Calculated properties

- MgZnScAlSe5 in R3m, (11-20) surface: r2SCAN+rVV10 surface energy 0.7 J m⁻²